Simulation summary

- Ba-Au-In compound Ba3Au4In2 (#12), ε_[010] = -2.4%, uniaxial: r2SCAN meta-GGA density of states within about 0.2 eV of the Fermi level 0.589 states/eV per atom, energy relative to the unstrained cell 1.237 meV/atom, uniaxial stress, positive in tension -0.467 GPa
- 1T-SiTe2 (#164): LDA+SOC density of states within about 0.2 eV of the Fermi level 0.452 states/eV per atom, mean Fermi velocity 5.329 10⁵ m/s
- NiSbSn (#166), -1% equibiaxial strain in (0001): rSCAN density of states within about 0.2 eV of the Fermi level 0.498 states/eV per atom
- Ti-Pt-Al compound TiPt2Al4 (#166): GGA-PBEsol density of states within about 0.2 eV of the Fermi level 0.579 states/eV per atom, spin polarisation near the Fermi level 54.24 %, largest spin moment on one atom 0.482 μB
- Cu2SnTe3 (Imm2), +0.5% biaxial strain in the (010) plane: r2SCAN+SOC density of states within about 0.2 eV of the Fermi level 0.096 states/eV per atom, energy relative to the unstrained cell 0.434 meV/atom, mean in-plane stress, positive in tension 0.470 GPa
- YNi2Ga (P63/mmc), -1.5% biaxial strain in the (0001) plane: r2SCAN meta-GGA density of states within about 0.2 eV of the Fermi level 0.558 states/eV per atom, energy relative to the unstrained cell 6.553 meV/atom, mean in-plane stress, positive in tension -4.049 GPa
- Ir-Zn compound Ir7Zn (#225): r2SCAN meta-GGA (remark: doubtful) density of states within about 0.2 eV of the Fermi level 0.690 states/eV per atom
- Mg-Au-Zn compound MgAu2Zn6 (#12): MS-B86bl density of states within about 0.2 eV of the Fermi level 0.268 states/eV per atom
- CaCrCl6 (R-3): GGA-PBEsol density of states within about 0.2 eV of the Fermi level 0.606 states/eV per atom, spin polarisation near the Fermi level 99.98 %, shear modulus (Hill average) 12.55 GPa, Young's modulus (Hill average) 32.28 GPa, elastic constant C11 40.88 GPa, elastic constant C12 12.88 GPa
- V-Ru compound VRu7 (#225), keeping the VNi7 lattice: r2SCAN meta-GGA (remark: doubtful) density of states within about 0.2 eV of the Fermi level 0.746 states/eV per atom
- HfTi2Te6 (P-31m), -2.4% biaxial strain in the (0001) plane: HSE06+D3(BJ) (remark: doubtful: the average over energy may be far from the value at the Fermi level itself, and can even change the other way) density of states within about 0.2 eV of the Fermi level 0.257 states/eV per atom
- Cs2IrCl2Br4 (I4/mmm): MS-PBEl density of states within about 0.2 eV of the Fermi level 0.772 states/eV per atom, spin polarisation near the Fermi level -88.15 %, largest spin moment on one atom 0.619 μB
- lanthanum zirconium germanide (LaZr2Ge) (#63): r2SCAN meta-GGA density of states within about 0.2 eV of the Fermi level 1.070 states/eV per atom, shear modulus (Hill average) 23.14 GPa, Young's modulus (Hill average) 61.96 GPa, Poisson's ratio (Hill average) 0.339, longitudinal speed of sound in a polycrystal 3.834 km/s, transverse speed of sound in a polycrystal 1.894 km/s
- CoGa2S4 (P-3m1): r2SCAN+rVV10 density of states within about 0.2 eV of the Fermi level 0.243 states/eV per atom, spin polarisation near the Fermi level 99.99 %, shear modulus (Hill average) 18.73 GPa, Young's modulus (Hill average) 49.55 GPa, elastic constant C11 120.7 GPa, elastic constant C12 55.59 GPa
- Sb2STe2 (Imm2), on the lattice of In2STe2: BLYP density of states within about 0.2 eV of the Fermi level 0.287 states/eV per atom
- W2CrTe4Se2 (#156): r2SCAN meta-GGA density of states within about 0.2 eV of the Fermi level 0.361 states/eV per atom, spin polarisation near the Fermi level 55.46 %, largest spin moment on one atom 2.842 μB
- Sc-Pd-Ag compound Sc2Pd3Ag (#99), +1% equibiaxial strain in (001): HLE17 density of states within about 0.2 eV of the Fermi level 0.596 states/eV per atom
- Au-Ni compound Au5Ni4 (#12): BLYP density of states within about 0.2 eV of the Fermi level 1.208 states/eV per atom, largest spin moment on one atom 0.327 μB
- FePd6Sb (P4/mmm), +1.5% biaxial strain in the (001) plane: DFT-LDA density of states within about 0.2 eV of the Fermi level 0.826 states/eV per atom, spin polarisation near the Fermi level -41.77 %, largest spin moment on one atom 3.218 μB, energy relative to the unstrained cell 3.692 meV/atom, mean in-plane stress, positive in tension 2.719 GPa
- Cr5Ir (P4/mmm), -2% biaxial strain in the (100) plane: r2SCAN meta-GGA (remark: doubtful) density of states within about 0.2 eV of the Fermi level 0.769 states/eV per atom, spin polarisation near the Fermi level 85.85 %, largest spin moment on one atom 2.683 μB, energy relative to the unstrained cell 9.872 meV/atom, mean in-plane stress, positive in tension -6.133 GPa
- SnGeSe3 (#162): rev-vdW-DF2 density of states within about 0.2 eV of the Fermi level 0.425 states/eV per atom, shear modulus (Hill average) 13.22 GPa, Young's modulus (Hill average) 34.68 GPa, elastic constant C11 68.68 GPa, elastic constant C12 27.85 GPa, elastic constant C13 16.82 GPa
- LiMgLa2Ir2Si4 (#21): GGA-PBEsol density of states within about 0.2 eV of the Fermi level 0.584 states/eV per atom
- PbZnTe2 (Amm2): r2SCAN+rVV10 density of states within about 0.2 eV of the Fermi level 0.435 states/eV per atom
- PtNb2S4Se2 (C2/m): SOGGA11 density of states within about 0.2 eV of the Fermi level 0.178 states/eV per atom
- Ti-Ta-Al compound TiTa2Al2 (#127), keeping the TiMo2Al2 lattice: r2SCAN+SOC density of states within about 0.2 eV of the Fermi level 0.578 states/eV per atom
- Ta2WS2Se4 (#156): TPSS density of states within about 0.2 eV of the Fermi level 0.529 states/eV per atom
- Cu7Ag (P-6m2): TASK density of states within about 0.2 eV of the Fermi level 0.306 states/eV per atom
- Er-Mg-La compound ErMg2La (#225): HSE06 hybrid DFT (remark: doubtful) density of states within about 0.2 eV of the Fermi level 0.786 states/eV per atom, spin polarisation near the Fermi level -8.09 %
- ordered Cd0.8Hg0.2O (#87): r2SCAN meta-GGA density of states within about 0.2 eV of the Fermi level 0.134 states/eV per atom
- MoCo4Cu (I422): GGA-PBEsol density of states within about 0.2 eV of the Fermi level 1.221 states/eV per atom, spin polarisation near the Fermi level -46.39 %, largest spin moment on one atom 0.703 μB
- iron cobalt silicide (FeCoSi) (#156), +1% equibiaxial strain in (11-20): GGA-PBEsol density of states within about 0.2 eV of the Fermi level 0.665 states/eV per atom, spin polarisation near the Fermi level -18.60 %, largest spin moment on one atom 2.620 μB, mean in-plane stress, positive in tension 4.014 GPa
- Ni-Co-Ag-In compound Ni2CoAgIn2 (#38), keeping the Ni2AuAgIn2 lattice: GGA-PBEsol density of states within about 0.2 eV of the Fermi level 0.927 states/eV per atom, spin polarisation near the Fermi level -46.67 %, largest spin moment on one atom 1.836 μB